DFT results

At the DFT-r2SCAN level, NiSi2 in Fm-3m (fluorite-type structure, in shear on (001) along [110], other stresses relaxed) (remark: past the first instability in r2SCAN) shows a shortest Si-Si distance (among the unstrained crystal's neighbours, at the highest stress) of 2.37 Å, a longest Si-Si distance (among the unstrained crystal's neighbours, at the highest stress) of 3.28 Å, a shortest Ni-Si distance (among the unstrained crystal's neighbours, at the highest stress) of 2.21 Å and a longest Ni-Si distance (among the unstrained crystal's neighbours, at the highest stress) of 2.63 Å.

According to DFT-r2SCAN, CoSi2 in Fm-3m (fluorite-type structure, in shear on (110) along [001], other stresses relaxed) (remark: the structure may change to another form before the highest stress; past the first instability in r2SCAN) has a shortest Si-Si distance (among the unstrained crystal's neighbours, at the highest stress) of 2.42 Å, a longest Si-Si distance (among the unstrained crystal's neighbours, at the highest stress) of 3.25 Å, a shortest Co-Si distance (among the unstrained crystal's neighbours, at the highest stress) of 2.3 Å and a longest Co-Si distance (among the unstrained crystal's neighbours, at the highest stress) of 2.52 Å.